DFT results

formula	system	method	remark	core-level Ga 2p3/2 binding-energy shift (relative to the substrate's own line) [eV]
OH-terminated amorphous InGaZnO4 (6.9 OH nm⁻²)	surface Ga atom (bonded to 4 O; 1.7 Å below the adsorbate-free surface's top heavy atom; one of 2 alike) beside the adsorbed product of the step O-H* + O-Mg(C5H5)* → (O)2Mg* + CpH (earlier: MgCp2 binds at O-H and loses Cp as CpH), coverage = 0.86/nm2	PBEsol ΔSCF on r²SCAN+rVV10 geometries	its lab check passed, but had no case like this; one small patch, and a learned potential made the glass; the surface is metastable, as it has a lower form; the product may have lower forms	-0.05